Within HSE, the AuIn$_{8}$ (1 1 0) surface (I4/mmm) (13.9 Å film) is found to have an average DOS within approximately ±0.2 eV of the Fermi level of 0.363 states/eV per atom.

PtIn$_{4}$Ga (P4/mmm) was studied in HISS, where its average DOS within approximately ±0.4 eV of the Fermi level equals 0.276 states/eV per atom.

Within rVV10, an atomically thin sheet of Pd$_{3}$V$_{2}$S$_{8}$ (P-3m1) (2 layers) is found to have an E$_{vac}$ − E$_{VBM}$ of 6.7 eV.

A sheet of CaSn2S5 (Pmmn) (1 layer) was studied in HISS, where its electron affinity χ equals 4.5 eV.

Within GGA-PBEsol, TlHgGaF$_{6}$ (P312) is found to have a ΔH$_{f}$ of -2.0 eV per atom.

Within HSE12s+SOC, the Y$_{4}$NbN$_{5}$ (1 0 0) surface (I4) (11.2 Å film) (remark: doubtful: it includes the strain energy of another functional's geometry) is found to have an E$_{surf}$ of 1.6 J/m^2.

ZrAuGa (Pnma) was studied in GGA-PBEsol, where its average volume per atom equals 18 Å^3/atom.

Within DFT-LDA, a neutral S-on-Pd antisite in Pd3Bi2S2 (I213) (28-atom cell) is found to have an average DOS within approximately ±0.4 eV of the Fermi level of 0.317 states/eV per atom.